[DFT (PBEsol)] monoclinic SnPd5 in C2/m: cell volume per atom = 15 Å³/atom
[SevenNet-0 (machine-learned potential)] trigonal Ge3Si2C in P3m1, +1.5% shear strain between [11-20] and [0001] (remark: doubtful: it relaxed to a cell whose proportions differ from the given one's by over 8%): E_strain = 0.353 meV atom⁻¹, tangential stress = 0.432 GPa
[HSE06 hybrid DFT] orthorhombic Zn5Ru6P in Immm (remark: doubtful: it includes the strain energy of another functional's geometry): enthalpy of formation = -0.1 eV per atom
[MGGAC] tetragonal HfCaN2 in P4/nmm: median optical transition energy = 6.686 eV